Simulation summary

1. InGaZnO4 (amorphous, low density, 4.75 g/cm³), In atom (neighbours O at 2.03, 2.10, 2.15 and 2.23 Å; H at 1.83 Å; nearest metal Ga at 2.96 Å; 1.83 Å from the defect) at an O vacancy holding one H (charge +1; as H on metal; the missing O was bonded to 3 In; nearest metals In at 1.9 Å, In at 2.1 Å, In at 2.1 Å, Zn at 3.2 Å and Zn at 3.4 Å): r2SCAN (remark: not checked against measurements; a learned potential made the glass; without the cell's charged background, about 0.2 eV higher per unit of positive charge; with the core hole its sign may differ) initial-state In 1s binding-energy shift (relative to its element's mean in the defect-free film) 0.10 eV, initial-state In 1s binding-energy shift (relative to the same atom without the defect) 0.51 eV
2. amorphous In-Ga oxide (In:Ga = 1:2), In atom (bonded to 6 O; 2.52 Å from the defect) at interstitial H (charge +1; as a hydroxyl; nearest metals Ga at 2.3 Å, In at 2.5 Å, In at 2.5 Å, Ga at 2.7 Å and Ga at 2.9 Å): r2SCAN (remark: not checked against measurements; a learned potential made the glass; without the cell's charged background, about 0.2 eV higher per unit of positive charge; with the core hole its sign may differ) initial-state In 1s binding-energy shift (relative to its element's mean in the defect-free film) 0.07 eV, initial-state In 1s binding-energy shift (relative to the same atom without the defect) 0.18 eV
3. amorphous In-Zn-O with In:Zn = 1:3, In atom (bonded to 5 O; 3.01 Å from the defect) at interstitial H (charge -1; as a hydroxyl; nearest metals Zn at 2.3 Å, Zn at 2.4 Å, In at 2.7 Å, Zn at 2.7 Å and Zn at 2.8 Å): r2SCAN (remark: not checked against measurements; a learned potential made the glass; it may ionize in a larger cell; metals trap two of the electrons, and in HSE06 such forms are almost never as stable as charge +1; without the cell's charged background, about 0.2 eV higher per unit of positive charge; with the core hole its sign may differ) initial-state In 1s binding-energy shift (relative to its element's mean in the defect-free film) -0.05 eV, initial-state In 1s binding-energy shift (relative to the same atom without the defect) 0.09 eV
4. amorphous In-Ga-O with In:Ga = 1:1, In atom (with a share of the trapped electrons; neighbours O at 2.09, 2.11, 2.11 and 2.13 Å; nearest metal In at 2.83 Å; 2.08 Å from the defect) at an O vacancy holding one H (charge -1; as H on metal; the missing O was bonded to 2 In and 1 Ga; nearest metals In at 1.8 Å, In at 2.1 Å, Ga at 2.1 Å, In at 3.7 Å and Ga at 3.7 Å): r2SCAN (remark: not checked against measurements; a learned potential made the glass; metals trap two of the electrons, and in HSE06 such forms are almost never as stable as charge +1; without the cell's charged background, about 0.2 eV higher per unit of positive charge; with the core hole its sign may differ) initial-state In 1s binding-energy shift (relative to its element's mean in the defect-free film) 0.12 eV, initial-state In 1s binding-energy shift (relative to the same atom without the defect) 0.13 eV
5. amorphous In-Zn oxide (In:Zn = 2:1), In atom (bonded to 6 O; 2.57 Å from the defect) at interstitial H (charge +1; as a hydroxyl; nearest metals Zn at 2.3 Å, In at 2.6 Å, In at 2.6 Å, Zn at 2.6 Å and In at 2.9 Å): r2SCAN (remark: not checked against measurements; a learned potential made the glass; without the cell's charged background, about 0.2 eV higher per unit of positive charge; with the core hole its sign may differ) initial-state In 1s binding-energy shift (relative to its element's mean in the defect-free film) 0.38 eV, initial-state In 1s binding-energy shift (relative to the same atom without the defect) 0.19 eV
6. a-In–Ga–Zn–O with cation ratio In:Ga:Zn = 5:1:3, In atom (neighbours O at 2.06, 2.15, 2.18 and 2.26 Å; H at 1.94 Å; nearest metal Ga at 2.95 Å; 1.94 Å from the defect) at an O vacancy holding two H (charge 0; as two H on metals; the missing O was bonded to 2 In and 1 Zn; nearest metals In at 2.1 Å, In at 2.1 Å, Zn at 2.2 Å, In at 3.2 Å and Zn at 3.2 Å): r2SCAN (remark: not checked against measurements; a learned potential made the glass; with the core hole its sign may differ) initial-state In 1s binding-energy shift (relative to its element's mean in the defect-free film) 0.80 eV, initial-state In 1s binding-energy shift (relative to the same atom without the defect) 0.30 eV
7. a-In–Ga–Zn–O with cation ratio In:Ga:Zn = 4:1:1, In atom (bonded to 5 O and 1 H; to 6 O without the defect; 2.30 Å from the defect) at an O vacancy holding one H (charge +1; as H on metal; the missing O was bonded to 4 In; nearest metals In at 2.0 Å, In at 2.3 Å, In at 2.6 Å, In at 2.6 Å and In at 3.5 Å): r2SCAN (remark: not checked against measurements; a learned potential made the glass; without the cell's charged background, about 0.2 eV higher per unit of positive charge; with the core hole its sign may differ) initial-state In 1s binding-energy shift (relative to its element's mean in the defect-free film) 0.09 eV, initial-state In 1s binding-energy shift (relative to the same atom without the defect) 0.51 eV
8. amorphous In2O3, In atom (bonded to 6 O; 3.58 Å from the defect) at interstitial H (charge -1; as H on metal; nearest metals In at 1.9 Å, In at 2.0 Å, In at 2.8 Å, In at 2.8 Å and In at 3.3 Å): r2SCAN (remark: not checked against measurements; a learned potential made the glass; usually not the lowest form at this charge; without the cell's charged background, about 0.2 eV higher per unit of positive charge; with the core hole its sign may differ) initial-state In 1s binding-energy shift (relative to its element's mean in the defect-free film) -0.18 eV, initial-state In 1s binding-energy shift (relative to the same atom without the defect) 0.00 eV
9. a-In–Ga–Zn–O with cation ratio In:Ga:Zn = 3:1:2, In atom (bonded to 6 O; 2.71 Å from the defect) at interstitial H (charge -1; as a hydroxyl; nearest metals Zn at 2.2 Å, In at 2.5 Å, In at 2.7 Å, Ga at 3.3 Å and Ga at 3.3 Å): r2SCAN (remark: not checked against measurements; a learned potential made the glass; the structure isn't a minimum in HSE06; it may ionize in a larger cell; metals trap two of the electrons, and in HSE06 such forms are almost never as stable as charge +1; includes a lasting rearrangement of the glass; without the cell's charged background, about 0.2 eV higher per unit of positive charge; with the core hole its sign may differ) initial-state In 1s binding-energy shift (relative to its element's mean in the defect-free film) 0.34 eV, initial-state In 1s binding-energy shift (relative to the same atom without the defect) 0.57 eV
10. a-In–Ga–Zn–O with cation ratio In:Ga:Zn = 1:1:4, In atom (bonded to 5 O; 3.24 Å from the defect) at an O vacancy holding two H (charge +2; as one H on metal and a hydroxyl; the missing O was bonded to 2 Ga and 1 Zn; nearest metals Ga at 1.8 Å, Zn at 1.9 Å, Ga at 2.0 Å, Ga at 3.2 Å and Ga at 3.4 Å): r2SCAN (remark: not checked against measurements; a learned potential made the glass; without the cell's charged background, about 0.2 eV higher per unit of positive charge; with the core hole its sign may differ) initial-state In 1s binding-energy shift (relative to its element's mean in the defect-free film) -0.16 eV, initial-state In 1s binding-energy shift (relative to the same atom without the defect) -0.06 eV
11. amorphous In-Ga-O with In:Ga = 3:1, In atom (bonded to 5 O; to 6 O without the defect; 3.61 Å from the defect) at interstitial H (charge -1; as H on metal; nearest metals In at 1.8 Å, In at 2.0 Å, Ga at 2.4 Å, In at 2.9 Å and In at 3.5 Å): r2SCAN (remark: not checked against measurements; a learned potential made the glass; usually not the lowest form at this charge; includes a lasting rearrangement of the glass; without the cell's charged background, about 0.2 eV higher per unit of positive charge; with the core hole its sign may differ) initial-state In 1s binding-energy shift (relative to its element's mean in the defect-free film) 0.19 eV, initial-state In 1s binding-energy shift (relative to the same atom without the defect) 0.07 eV
12. a-In–Ga–Zn–O with cation ratio In:Ga:Zn = 1:1:2, In atom (neighbours O at 2.08, 2.10, 2.12 and 2.12 Å; H at 1.82 Å; nearest metal In at 3.08 Å; 1.82 Å from the defect) at interstitial H (charge -1; as H on metal; nearest metals In at 1.8 Å, In at 1.9 Å, Zn at 2.2 Å, Zn at 2.9 Å and Zn at 3.2 Å): r2SCAN (remark: not checked against measurements; a learned potential made the glass; usually not the lowest form at this charge; includes a lasting rearrangement of the glass; without the cell's charged background, about 0.2 eV higher per unit of positive charge; with the core hole its sign may differ) initial-state In 1s binding-energy shift (relative to its element's mean in the defect-free film) -0.30 eV, initial-state In 1s binding-energy shift (relative to the same atom without the defect) -0.18 eV
13. a-In–Ga–Zn–O with cation ratio In:Ga:Zn = 1:3:2, In atom (bonded to 5 O; 2.97 Å from the defect) at interstitial H (charge -1; as a hydroxyl; nearest metals Zn at 2.5 Å, In at 2.7 Å, Ga at 2.8 Å, In at 2.8 Å and In at 3.0 Å): r2SCAN (remark: not checked against measurements; a learned potential made the glass; metals trap two of the electrons, and in HSE06 such forms are almost never as stable as charge +1; includes a lasting rearrangement of the glass; without the cell's charged background, about 0.2 eV higher per unit of positive charge; with the core hole its sign may differ) initial-state In 1s binding-energy shift (relative to its element's mean in the defect-free film) 0.21 eV, initial-state In 1s binding-energy shift (relative to the same atom without the defect) -0.13 eV
14. a-In–Ga–Zn–O with cation ratio In:Ga:Zn = 10:1:1, In atom (bonded to 6 O; 3.61 Å from the defect) at an O vacancy holding one H (charge -1; as H on metal; the missing O was bonded to 4 In; nearest metals In at 2.2 Å, In at 2.2 Å, In at 2.2 Å, In at 2.3 Å and In at 3.6 Å): r2SCAN (remark: not checked against measurements; a learned potential made the glass; it may ionize in a larger cell; metals trap two of the electrons, and in HSE06 such forms are almost never as stable as charge +1; without the cell's charged background, about 0.2 eV higher per unit of positive charge; with the core hole its sign may differ) initial-state In 1s binding-energy shift (relative to its element's mean in the defect-free film) -0.32 eV, initial-state In 1s binding-energy shift (relative to the same atom without the defect) -0.05 eV
15. amorphous In-Ga-Zn oxide (In:Ga:Zn = 3:1:1), In atom (bonded to 6 O; 3.16 Å from the defect) at an O vacancy holding two H (charge 0; as two H on metals; the missing O was bonded to 3 In; nearest metals In at 2.0 Å, In at 2.2 Å, In at 2.5 Å, Zn at 2.6 Å and In at 3.6 Å): r2SCAN (remark: not checked against measurements; a learned potential made the glass; with the core hole its sign may differ) initial-state In 1s binding-energy shift (relative to its element's mean in the defect-free film) -0.20 eV, initial-state In 1s binding-energy shift (relative to the same atom without the defect) 0.08 eV
16. a-In–Ga–Zn–O with cation ratio In:Ga:Zn = 2:1:1, In atom (bonded to 6 O; 3.98 Å from the defect) at interstitial H (charge +1; as a hydroxyl; nearest metals Zn at 2.3 Å, Ga at 2.4 Å, Zn at 2.9 Å, Zn at 3.0 Å and In at 3.0 Å): r2SCAN (remark: not checked against measurements; a learned potential made the glass; the structure isn't a minimum in HSE06; without the cell's charged background, about 0.2 eV higher per unit of positive charge; with the core hole its sign may differ) initial-state In 1s binding-energy shift (relative to its element's mean in the defect-free film) 0.07 eV, initial-state In 1s binding-energy shift (relative to the same atom without the defect) -0.05 eV
17. amorphous In-Zn-O with In:Zn = 1:1, In atom (neighbours O at 2.13, 2.16, 2.27 and 2.28 Å; H at 1.79 Å; nearest metal Zn at 3.11 Å; 1.79 Å from the defect) at an O vacancy holding one H (charge +1; as H on metal; the missing O was bonded to 2 In and 1 Zn; nearest metals In at 2.0 Å, Zn at 2.1 Å, In at 2.2 Å, In at 3.1 Å and Zn at 3.7 Å): r2SCAN (remark: not checked against measurements; a learned potential made the glass; without the cell's charged background, about 0.2 eV higher per unit of positive charge; with the core hole its sign may differ) initial-state In 1s binding-energy shift (relative to its element's mean in the defect-free film) 0.79 eV, initial-state In 1s binding-energy shift (relative to the same atom without the defect) 0.47 eV